compound	symmetry	theory	result
TiTcI₂Cl₆	Cmmm	r2SCAN+rVV10	volumetric mass density 3.60 g cm⁻³; energy above the convex hull of competing phases 101 meV atom⁻¹; cohesive energy E_c 3.40 eV/atom
Na₄LiTlSe₄	I222	hybrid DFT (HSE06)	V/N 26 Å³/atom